According to GGA-PBE, Fe6GeSi in P4/mmm (+1% biaxial strain in the (001) plane) has a N(E) within ~0.2 eV of E_F of 0.735 states/eV per atom, a spin polarization ratio near the Fermi energy of -60.14 %, a largest on-site spin moment of 2.217 Bohr magnetons, an energy relative to the unstrained structure of 0.931 meV atom⁻¹ and a mean biaxial stress (tension positive) of 1.283 GPa.
At the revTPSS level, orthorhombic Ag3Sn (remark: doubtful: the k-mesh, or the interpolation on it, may be too coarse) shows a N(E) within ~0.2 eV of E_F of 0.256 states/eV per atom.
According to rSCAN, NTi (fixed GaN cell) has a N(E) within ~0.2 eV of E_F of 0.402 states/eV per atom and a mean carrier speed at the Fermi energy of 7.368 10⁵ m/s.
According to DFT-LDA, In4GaAsSb4 in R-3m (at 0.5 GPa) has a N(E) within ~0.2 eV of E_F of 0.568 states/eV per atom.
At the r²SCAN level, MoW2 in No. 67 ((001) plane strained biaxially by +3.6%, remaining dimensions unchanged) shows a N(E) within ~0.2 eV of E_F of 0.460 states/eV per atom, an energy relative to the unstrained structure of 81.09 meV atom⁻¹ and a mean biaxial stress (tension positive) of 21.08 GPa.
At the DFT-LDA level, AlAuCuNi in No. 216 shows a N(E) within ~0.2 eV of E_F of 0.433 states/eV per atom and a mean carrier speed at the Fermi energy of 7.951 10⁵ m/s.
According to GGA-PBEsol, Au4SbSn in No. 146 (8 GPa) has a N(E) within ~0.2 eV of E_F of 0.336 states/eV per atom.
At the RPBE level, AlB3N2Sb2 in No. 156 (1 GPa) shows a N(E) within ~0.2 eV of E_F of 0.222 states/eV per atom.
At the DFT-LDA level, Co2NiSi6 in P-3m1 (at 6 GPa) shows a N(E) within ~0.2 eV of E_F of 0.210 states/eV per atom.
At the SCAN level, FeLaS3 in No. 221 shows a N(E) within ~0.2 eV of E_F of 0.537 states/eV per atom, a spin polarization ratio near the Fermi energy of -58.86 % and a largest on-site spin moment of 3.087 Bohr magnetons.
According to PW91, Ag4Bi in No. 68 has a N(E) within ~0.2 eV of E_F of 0.325 states/eV per atom.
According to PBE+D3(BJ), GaISb in No. 164 (fixed GaBiI cell) (remark: doubtful) has a N(E) within ~0.2 eV of E_F of 0.402 states/eV per atom.
According to r²SCAN, A15 SnTa3 ((001) plane strained biaxially by +2.4%, remaining dimensions unchanged) has a N(E) within ~0.2 eV of E_F of 1.007 states/eV per atom.
At the RPBE+D3 level, AgCuAl3 in Cm shows a N(E) within ~0.2 eV of E_F of 0.315 states/eV per atom.
According to r2SCAN+rVV10, MoS2SnTe2 in No. 156 has a N(E) within ~0.2 eV of E_F of 0.543 states/eV per atom.
According to vdW-DF-cx, CoIrTa in No. 74 has a N(E) within ~0.2 eV of E_F of 1.412 states/eV per atom.